DFT results

## TaPtTe₅ [Cmcm]
r²SCAN+D3(BJ) results
cell length a: 3.743 angstrom
lattice parameter b: 13.51 angstrom
cell parameter along the c axis: 15.50 angstrom
density ρ: 8.595 g/cm³
mean nearest-neighbour distance: 2.717 angstrom
minimum first-shell distance around Ta: 2.829 angstrom

## Pb₄Cd₂O₄BrCl₃ [P1]
r²SCAN+rVV10 results
cell length a: 6.446 angstrom
lattice parameter b: 7.006 angstrom
cell parameter along the c axis: 7.647 angstrom
density ρ: 7.099 g/cm³
mean nearest-neighbour distance: 2.368 angstrom
minimum first-shell distance around O: 2.144 angstrom

## RuPt₄NiGe₄ [Amm2]
r2SCAN results
cell length a: 7.411 angstrom
lattice parameter b: 3.390 angstrom
cell parameter along the c axis: 12.29 angstrom
density ρ: 13.24 g/cm³
mean nearest-neighbour distance: 2.504 angstrom

## RhZn₂Ga [P2₁/m], (001)-plane biaxial strain: -1%
r2SCAN results
cell length a: 5.145 angstrom
lattice parameter b: 4.092 angstrom
cell parameter along the c axis: 5.341 angstrom
density ρ: 9.085 g/cm³
mean nearest-neighbour distance: 2.488 angstrom
minimum first-shell distance around Zn: 2.411 angstrom

## TiTa₂Ge₂ [P4/mbm]
r2SCAN results
cell length a: 6.749 angstrom
cell parameter along the c axis: 3.568 angstrom
density ρ: 11.34 g/cm³
mean nearest-neighbour distance: 2.586 angstrom

## C₁₀H₆S₂ [P1̄], at a pressure of 1 GPa
r²SCAN+D3(BJ) results
cell length a: 5.629 angstrom
lattice parameter b: 7.299 angstrom
cell parameter along the c axis: 9.353 angstrom
density ρ: 1.690 g/cm³
mean nearest-neighbour distance: 1.220 angstrom
minimum first-shell distance around H: 1.076 angstrom

## Ti2MoGe6 [C222]
r2SCAN results
cell length a: 4.891 angstrom
lattice parameter b: 8.488 angstrom
cell parameter along the c axis: 6.709 angstrom
density ρ: 7.482 g/cm³
mean nearest-neighbour distance: 2.634 angstrom
minimum first-shell distance around Mo: 2.649 angstrom

## LiAgBi₂Se₄ [P2/m]
r2SCAN results
cell length a: 7.057 angstrom
lattice parameter b: 4.142 angstrom
cell parameter along the c axis: 7.175 angstrom
density ρ: 7.154 g/cm³
mean nearest-neighbour distance: 2.883 angstrom
angle between the a and c axes of the conventional cell: 110.1 degrees

## Ba2PbTe3 [P-3m1], -2% biaxial strain in the (0001) plane
HSE06 results
cell length a: 4.763 angstrom
cell parameter along the c axis: 12.13 angstrom
density ρ: 6.025 g/cm³
mean nearest-neighbour distance: 3.387 angstrom
minimum first-shell distance around Te: 3.305 angstrom
maximum first-shell bond length around tellurium: 3.470 angstrom

## AuCuO [P2₁/m], (100)-plane biaxial strain: +0.5%
HSE06 results
cell length a: 4.532 angstrom
lattice parameter b: 6.448 angstrom
cell parameter along the c axis: 6.333 angstrom
density ρ: 9.934 g/cm³
mean nearest-neighbour distance: 1.928 angstrom
minimum first-shell distance around O: 1.862 angstrom

## ZrTiSn₂Se₂ [P4mm], at a pressure of 2 GPa
r2SCAN results
cell length a: 3.908 angstrom
cell parameter along the c axis: 8.185 angstrom
density ρ: 7.099 g/cm³
mean nearest-neighbour distance: 2.761 angstrom
minimum first-shell distance around Ti: 2.724 angstrom
maximum first-shell bond length around titanium: 2.966 angstrom

## SrCaMg₄O₆ [C2/m]
HSE06 results
cell length a: 5.263 angstrom
lattice parameter b: 10.50 angstrom
cell parameter along the c axis: 5.263 angstrom
density ρ: 3.760 g/cm³
mean nearest-neighbour distance: 2.102 angstrom
angle between the a and c axes of the conventional cell: 102.9 degrees

## Ir₂Rh₄Al₃Ga₃ [Pmmm]
r2SCAN results
cell length a: 2.997 angstrom
lattice parameter b: 5.981 angstrom
cell parameter along the c axis: 8.994 angstrom
density ρ: 11.19 g/cm³
mean nearest-neighbour distance: 2.588 angstrom
minimum first-shell distance around Al: 2.584 angstrom

## S [C2/c], at a pressure of 6 GPa
HSE06+D3 results
cell length a: 12.14 angstrom
lattice parameter b: 9.383 angstrom
cell parameter along the c axis: 7.437 angstrom
density ρ: 2.641 g/cm³
mean nearest-neighbour distance: 2.008 angstrom
minimum first-shell distance around S: 1.989 angstrom
experimental value: S (octahedral (orthorhombic), Fddd) at ambient pressure: density = 2.07 g/cm³ (273 K)

## Fe₇Si [I4/mmm]
PBEsol results
cell length a: 3.940 angstrom
cell parameter along the c axis: 11.06 angstrom
density ρ: 8.101 g/cm³
mean nearest-neighbour distance: 2.397 angstrom
experimental value: Fe7Si (phase not stated): density = 7.49 g/cm³ (initial density of shock-wave samples)

## IrSbTe [P2₁3], (111)-plane biaxial strain: +1%
HSE06 results
cell length a: 6.431 angstrom
density ρ: 11.03 g/cm³
mean nearest-neighbour distance: 2.655 angstrom
minimum first-shell distance around Ir: 2.643 angstrom
maximum first-shell bond length around iridium: 2.689 angstrom
lattice strain Δd/d_0 of the (111) planes: -0.692 %
experimental value: unstrained IrSbTe (pyrite type, P213): a = 6.397 Å (298 K, ordered), density = 11.2 g/cm³ (298 K, ordered, X-ray density)

## Cd5SSeTe3 [R3m]
r2SCAN results
cell length a: 4.483 angstrom
cell parameter along the c axis: 54.96 angstrom
density ρ: 5.499 g/cm³
mean nearest-neighbour distance: 2.696 angstrom

## TaCo₂ [I4₁/amd]
PBEsol results
cell length a: 3.597 angstrom
cell parameter along the c axis: 22.76 angstrom
density ρ: 13.48 g/cm³
mean nearest-neighbour distance: 2.503 angstrom
experimental value: TaCo2 (α, MgZn2 type, P63/mmc): density = 12.73 g/cm³ (X-ray density, X-ray diffraction)

## Sc₆IrTeSe [P6̄2c]
r2SCAN results
cell length a: 7.622 angstrom
cell parameter along the c axis: 7.600 angstrom
density ρ: 5.807 g/cm³
mean nearest-neighbour distance: 2.833 angstrom

## U2N2Se [P-3m1]
PBEsol results
cell length a: 3.788 angstrom
cell parameter along the c axis: 6.696 angstrom
density ρ: 11.63 g/cm³
mean nearest-neighbour distance: 2.373 angstrom
experimental value: a = 3.863, c = 6.867 Å (Ce2O2S type, neutron diffraction)

## ZrTa₂Mo₂C₅ [C2/m]
r2SCAN results
cell length a: 10.52 angstrom
lattice parameter b: 3.157 angstrom
cell parameter along the c axis: 7.858 angstrom
density ρ: 10.33 g/cm³
mean nearest-neighbour distance: 2.154 angstrom
angle between the a and c axes of the conventional cell: 119.7 degrees

## UBi₂O₆ [P3̄m1], (0001)-plane biaxial strain: +0.5%
r2SCAN results
cell length a: 3.920 angstrom
cell parameter along the c axis: 9.437 angstrom
density ρ: 9.941 g/cm³
mean nearest-neighbour distance: 2.201 angstrom
minimum first-shell distance around U: 1.984 angstrom
maximum first-shell bond length around uranium: 1.984 angstrom

## O [C2/m]
r²SCAN+D3(BJ) results
cell length a: 8.231 angstrom
lattice parameter b: 5.922 angstrom
cell parameter along the c axis: 4.104 angstrom
density ρ: 2.341 g/cm³
angle between the a and c axes of the conventional cell: 114.8 degrees
experimental value: O2 (solid): density = 1.366 g/cm³ (50 K)

## TiCu₃ [Fm3̄m]
r2SCAN results
cell length a: 5.872 angstrom
density ρ: 7.826 g/cm³
mean nearest-neighbour distance: 2.542 angstrom